First-principles data

Within r2SCAN, rhombohedral Hf2Be17 (#166) is found to have a K0 of 134 GPa.
C15H19NO2S (P-1) was studied in r²SCAN+rVV10, where its closest C–H contact distance equals 1.08 angstrom, its closest O–N contact distance equals 1.23 angstrom, its shortest C–C distance equals 1.33 angstrom and its closest C–S contact distance equals 1.82 angstrom.